Computed values

## MgAu5Zn2 (Fmm2)
DFT (r2SCAN) results
ε2 at 3 eV excluding the intraband (Drude) term: 7.6
ε2 at 5 eV excluding the intraband (Drude) term: 4.3

## ScNiZn (Cmcm)
DFT (r2SCAN) results
ε2 at 0.5 eV excluding the intraband (Drude) term: 53
ε2 at 0.75 eV excluding the intraband (Drude) term: 35
ε2 at 1 eV excluding the intraband (Drude) term: 30
ε2 at 1.25 eV excluding the intraband (Drude) term: 21
ε2 at 1.5 eV excluding the intraband (Drude) term: 21
ε2 at 2 eV excluding the intraband (Drude) term: 13

## Mn2TiAl (P4/mmm)
DFT (r2SCAN) results
ε2 at 0.5 eV excluding the intraband (Drude) term: 21
ε2 at 0.75 eV excluding the intraband (Drude) term: 25
ε2 at 1 eV excluding the intraband (Drude) term: 31
ε2 at 1.25 eV excluding the intraband (Drude) term: 31
ε2 at 1.5 eV excluding the intraband (Drude) term: 26
ε2 at 2 eV excluding the intraband (Drude) term: 18

## La2PtAl3 (P6_3/mmc)
DFT (r2SCAN) results
ε2 at 3 eV excluding the intraband (Drude) term: 13
ε2 at 5 eV excluding the intraband (Drude) term: 8.3

## CoGaGe (Pnma)
DFT (r2SCAN) results
ε2 at 0.5 eV excluding the intraband (Drude) term: 48
ε2 at 0.75 eV excluding the intraband (Drude) term: 34
ε2 at 1 eV excluding the intraband (Drude) term: 26
ε2 at 1.25 eV excluding the intraband (Drude) term: 22
ε2 at 1.5 eV excluding the intraband (Drude) term: 19
ε2 at 2 eV excluding the intraband (Drude) term: 16

## TiRhZn2 (P21/m)
DFT (r2SCAN) results
ε2 at 0.5 eV excluding the intraband (Drude) term: 53
ε2 at 0.75 eV excluding the intraband (Drude) term: 59
ε2 at 1 eV excluding the intraband (Drude) term: 40
ε2 at 1.25 eV excluding the intraband (Drude) term: 32
ε2 at 1.5 eV excluding the intraband (Drude) term: 26
ε2 at 2 eV excluding the intraband (Drude) term: 18

## Ba3Cu2Ga2 (C2/m)
DFT (r2SCAN) results
ε2 at 0.5 eV excluding the intraband (Drude) term: 46
ε2 at 0.75 eV excluding the intraband (Drude) term: 36
ε2 at 1 eV excluding the intraband (Drude) term: 28
ε2 at 1.25 eV excluding the intraband (Drude) term: 25
ε2 at 1.5 eV excluding the intraband (Drude) term: 19
ε2 at 2 eV excluding the intraband (Drude) term: 14

## BaAg2In5 (Immm)
DFT (r2SCAN) results
ε2 at 3 eV excluding the intraband (Drude) term: 11
ε2 at 5 eV excluding the intraband (Drude) term: 2.8

## Tb4MgIr (F-43m)
DFT (r2SCAN) results
ε2 at 0.5 eV excluding the intraband (Drude) term: 86
ε2 at 0.75 eV excluding the intraband (Drude) term: 52
ε2 at 1 eV excluding the intraband (Drude) term: 40
ε2 at 1.25 eV excluding the intraband (Drude) term: 30
ε2 at 1.5 eV excluding the intraband (Drude) term: 18
ε2 at 2 eV excluding the intraband (Drude) term: 20

## Zr2Pd9Au (P4/mmm)
DFT (r2SCAN) results
ε2 at 0.5 eV excluding the intraband (Drude) term: 38
ε2 at 0.75 eV excluding the intraband (Drude) term: 31
ε2 at 1 eV excluding the intraband (Drude) term: 25
ε2 at 1.25 eV excluding the intraband (Drude) term: 15
ε2 at 1.5 eV excluding the intraband (Drude) term: 16
ε2 at 2 eV excluding the intraband (Drude) term: 39

## YZr2Rh2 (I4/mmm)
DFT (r2SCAN) results
ε2 at 0.5 eV excluding the intraband (Drude) term: 55
ε2 at 0.75 eV excluding the intraband (Drude) term: 28
ε2 at 1 eV excluding the intraband (Drude) term: 23
ε2 at 1.25 eV excluding the intraband (Drude) term: 25
ε2 at 1.5 eV excluding the intraband (Drude) term: 19
ε2 at 2 eV excluding the intraband (Drude) term: 20

## Ba4PdPt3 (Pmm2)
DFT (r2SCAN) results
ε2 at 3 eV excluding the intraband (Drude) term: 13
ε2 at 5 eV excluding the intraband (Drude) term: 5.2

## Sc6Ni5Ir (Cmmm)
DFT (r2SCAN) results
ε2 at 3 eV excluding the intraband (Drude) term: 10
ε2 at 5 eV excluding the intraband (Drude) term: 10

## NiPd4 (R-3m)
DFT (r2SCAN) results
ε2 at 0.5 eV excluding the intraband (Drude) term: 83
ε2 at 0.75 eV excluding the intraband (Drude) term: 67
ε2 at 1 eV excluding the intraband (Drude) term: 50
ε2 at 1.25 eV excluding the intraband (Drude) term: 36
ε2 at 1.5 eV excluding the intraband (Drude) term: 28
ε2 at 2 eV excluding the intraband (Drude) term: 19

## SrRu2Ga5 (Immm)
DFT (r2SCAN) results
ε2 at 0.5 eV excluding the intraband (Drude) term: 66
ε2 at 0.75 eV excluding the intraband (Drude) term: 46
ε2 at 1 eV excluding the intraband (Drude) term: 38
ε2 at 1.25 eV excluding the intraband (Drude) term: 27
ε2 at 1.5 eV excluding the intraband (Drude) term: 21
ε2 at 2 eV excluding the intraband (Drude) term: 15

## SrNiZnGe2 (I-4m2)
DFT (r2SCAN) results
ε2 at 0.5 eV excluding the intraband (Drude) term: 35
ε2 at 0.75 eV excluding the intraband (Drude) term: 22
ε2 at 1 eV excluding the intraband (Drude) term: 12
ε2 at 1.25 eV excluding the intraband (Drude) term: 9.2
ε2 at 1.5 eV excluding the intraband (Drude) term: 6.6
ε2 at 2 eV excluding the intraband (Drude) term: 12

## Mn2GaN (C2/m)
DFT (r2SCAN) results
ε2 at 3 eV excluding the intraband (Drude) term: 13
ε2 at 5 eV excluding the intraband (Drude) term: 8.1

## Y3Cu2Al7 (R-3m)
DFT (r2SCAN) results
ε2 at 3 eV excluding the intraband (Drude) term: 17
ε2 at 5 eV excluding the intraband (Drude) term: 7.3

## LaZr5 (P-6m2)
DFT (r2SCAN) results
ε2 at 3 eV excluding the intraband (Drude) term: 15
ε2 at 5 eV excluding the intraband (Drude) term: 6.4

## Sc2Cu7 (R-3m)
DFT (r2SCAN) results
ε2 at 0.5 eV excluding the intraband (Drude) term: 106
ε2 at 0.75 eV excluding the intraband (Drude) term: 46
ε2 at 1 eV excluding the intraband (Drude) term: 30
ε2 at 1.25 eV excluding the intraband (Drude) term: 22
ε2 at 1.5 eV excluding the intraband (Drude) term: 14
ε2 at 2 eV excluding the intraband (Drude) term: 11

## RhZn3 (Pmmn)
DFT (r2SCAN) results
ε2 at 0.5 eV excluding the intraband (Drude) term: 57
ε2 at 0.75 eV excluding the intraband (Drude) term: 46
ε2 at 1 eV excluding the intraband (Drude) term: 29
ε2 at 1.25 eV excluding the intraband (Drude) term: 19
ε2 at 1.5 eV excluding the intraband (Drude) term: 17
ε2 at 2 eV excluding the intraband (Drude) term: 17

## Ag5Au (Amm2)
DFT (r2SCAN) results
ε2 at 0.5 eV excluding the intraband (Drude) term: 52
ε2 at 0.75 eV excluding the intraband (Drude) term: 12
ε2 at 1 eV excluding the intraband (Drude) term: 4.8
ε2 at 1.25 eV excluding the intraband (Drude) term: 2.6
ε2 at 1.5 eV excluding the intraband (Drude) term: 2.5
ε2 at 2 eV excluding the intraband (Drude) term: 2.3

## K2Ag (P6/mmm)
DFT (r2SCAN) results
ε2 at 0.5 eV excluding the intraband (Drude) term: 4.8
ε2 at 0.75 eV excluding the intraband (Drude) term: 7.0
ε2 at 1 eV excluding the intraband (Drude) term: 14
ε2 at 1.25 eV excluding the intraband (Drude) term: 9.2
ε2 at 1.5 eV excluding the intraband (Drude) term: 8.6
ε2 at 2 eV excluding the intraband (Drude) term: 9.2

## In12Sn3Bi (P4/mmm)
DFT (r2SCAN) results
ε2 at 3 eV excluding the intraband (Drude) term: 6.7
ε2 at 5 eV excluding the intraband (Drude) term: 1.4

## ordered YSb0.25As0.5P0.25 (P2/m)
r2SCAN+rVV10 results
ε2 at 0.5 eV excluding the intraband (Drude) term: 4.6
ε2 at 0.75 eV excluding the intraband (Drude) term: 1.8
ε2 at 1 eV excluding the intraband (Drude) term: 7.4
ε2 at 1.25 eV excluding the intraband (Drude) term: 12
ε2 at 1.5 eV excluding the intraband (Drude) term: 13
ε2 at 2 eV excluding the intraband (Drude) term: 10

## bcc Cu
DFT (r2SCAN) results
ε2 at 3 eV excluding the intraband (Drude) term: 5.6
ε2 at 5 eV excluding the intraband (Drude) term: 7.2

## La3N2Se (P-3m1)
DFT (r2SCAN) results
ε2 at 3 eV excluding the intraband (Drude) term: 4.5
ε2 at 5 eV excluding the intraband (Drude) term: 7.4

## NiAs-type RhBi (P6_3/mmc)
DFT (r2SCAN) results
ε2 at 0.5 eV excluding the intraband (Drude) term: 20
ε2 at 0.75 eV excluding the intraband (Drude) term: 28
ε2 at 1 eV excluding the intraband (Drude) term: 42
ε2 at 1.25 eV excluding the intraband (Drude) term: 28
ε2 at 1.5 eV excluding the intraband (Drude) term: 18
ε2 at 2 eV excluding the intraband (Drude) term: 12

## Sr4InGe3 (Pmm2)
DFT (r2SCAN) results
ε2 at 3 eV excluding the intraband (Drude) term: 11
ε2 at 5 eV excluding the intraband (Drude) term: 5.3

## FeNiAl2 (P4/mmm)
DFT (r2SCAN) results
ε2 at 3 eV excluding the intraband (Drude) term: 8.4
ε2 at 5 eV excluding the intraband (Drude) term: 11

## Y6PSe5 (C2/m)
DFT (r2SCAN) results
ε2 at 3 eV excluding the intraband (Drude) term: 1.9
ε2 at 5 eV excluding the intraband (Drude) term: 7.5

## Ba2Pt2Al (C2/c)
DFT (r2SCAN) results
ε2 at 3 eV excluding the intraband (Drude) term: 7.0
ε2 at 5 eV excluding the intraband (Drude) term: 5.9